{"formula": "GaIn₂Se₂S", "sg": "P3m1, #156", "xc": "r2SCAN+D3(BJ)", "lattice parameter along the a axis [angstrom]": 3.880, "length of lattice vector c [angstrom]": 24.64}
{"formula": "Co₃Ta₂Si", "sg": "P6₃/mmc, #194", "case": "point defect Ga_Si, 1/6 substitution", "xc": "DFT (PBEsol)", "density of states within about 0.4 eV of the Fermi energy [states/eV per atom]": 1.020}
{"formula": "Al₃TiSc₁₂", "sg": "P4/mmm, #123", "case": "point defect Ta_Sc (site 1 of 5), 1/24 substitution", "xc": "r2SCAN+SOC", "density of states within about 0.4 eV of the Fermi energy [states/eV per atom]": 1.242}
{"formula": "Ga₂Ag₃Sr", "sg": "C2/m, #12", "case": "(100) surface plane, 14.8-Å-thick slab", "xc": "HSEsol", "remark": "doubtful: it includes the strain energy of another functional's geometry", "surface energy γ [J m-2]": 0.8}